## the reaction Ru(acac)2(CO)2* → Ru(CH3C(O)CHC(CH2)O)(acac)(CO)2* + H* on Ru(0001), acac: acetylacetonate
rev-vdW-DF2 results
remark: this method missed its lab check
activation energy from the adsorbed reactant: 0.04 eV
transition-state energy referenced to the vapor-phase reactant: -2.84 eV

## asymmetric coincidence-site-lattice GB in bcc Mo, Σ = 75, 52.2°, (3 4̄ 0)/(2 1̄1 10), with C interstitial, site ranked 11 of 140 from the most stable by a learned potential, 0.67 solute atoms per nm²
r2SCAN + Landauer transport results
remark: this method missed its lab check on pure metals' clean boundaries
RA_doped − RA_clean: 0.040 fΩ m²
specific resistance (resistance × area): 0.985 fΩ m²
average electron reflection coefficient, incident from the (3 4̄ 0) grain: 54.1 %
average electron reflection coefficient, incident from the (2 1̄1 10) grain: 53.3 %
areal Landauer conductance: 0.5453 ×10¹⁵ S/m²

## amorphous In-Ga-Zn oxide (In:Ga:Zn = 1:3:2), Ga atom (bonded to 4 O at 1.79 to 1.93 Å), defect-free, quenched sample 2
r2SCAN meta-GGA results
remark: such values missed their lab check; a learned potential made the glass
⁷¹Ga quadrupole coupling constant (C_Q): -22.2 MHz
quadrupolar asymmetry: 0.69

## amorphous indium gallium zinc oxide with an atomic ratio of In:Ga:Zn = 3:1:1, Ga atom (bonded to 4 O; to 5 O without the defect; 3.67 Å from the defect) at interstitial H (charge +1; as a hydroxyl; nearest metals In at 2.5 Å, In at 2.8 Å, In at 2.9 Å, In at 3.1 Å and In at 3.1 Å)
HSE06 on r2SCAN geometries results
remark: such values missed their lab check; a learned potential made the glass
⁷¹Ga quadrupole coupling constant (C_Q): 16.0 MHz